Compound, System, Functional, Remark, Result
amorphous Ga-Zn mixed oxide with a molar Ga-to-Zn ratio of 5:1, "Ga atom (bonded to 5 O; 3.07 Å from the defect) at an O vacancy (charge 0; the missing O was bonded to 3 Ga; nearest metals Ga at 1.5 Å, Ga at 1.6 Å, Ga at 2.8 Å, Ga at 3.1 Å and Ga at 3.7 Å)", HSE06 on r2SCAN geometries, such values missed their lab check; a learned potential made the glass, ⁷¹Ga quadrupolar coupling constant C_Q 12.7 MHz
amorphous Ga-Zn oxide (Ga:Zn = 1:1), "Ga atom (bonded to 4 O; 2.73 Å from the defect) at interstitial H (charge -1; as H on metal; nearest metals Ga at 1.5 Å, Zn at 2.1 Å, Ga at 2.7 Å, Zn at 2.9 Å and Ga at 3.1 Å)", r2SCAN meta-GGA, such values missed their lab check; a learned potential made the glass; usually not the lowest form at this charge, ⁷¹Ga quadrupolar coupling constant C_Q -11.4 MHz; asymmetry η_Q of the quadrupole coupling tensor 0.83
amorphous Ga2O3 (a-Ga2O3), "Ga atom (bonded to 4 O; 3.85 Å from the defect) at interstitial H (charge -1; as a hydroxyl; nearest metals Ga at 2.4 Å, Ga at 2.5 Å, Ga at 2.7 Å, Ga at 3.3 Å and Ga at 3.3 Å)", r2SCAN meta-GGA, such values missed their lab check; a learned potential made the glass; metals trap two of the electrons; includes a lasting rearrangement of the glass, ⁷¹Ga quadrupolar coupling constant C_Q 13.2 MHz; asymmetry η_Q of the quadrupole coupling tensor 0.66
amorphous Ga-Zn mixed oxide with a molar Ga-to-Zn ratio of 2:1, "Ga atom (bonded to 4 O; 3.16 Å from the defect) at interstitial H (charge -1; as H on metal; nearest metals Zn at 1.7 Å, Ga at 1.7 Å, Ga at 3.2 Å, Ga at 3.3 Å and Ga at 3.4 Å)", HSE06 on r2SCAN geometries, such values missed their lab check; a learned potential made the glass; usually not the lowest form at this charge; includes a lasting rearrangement of the glass, ⁷¹Ga quadrupolar coupling constant C_Q -12.0 MHz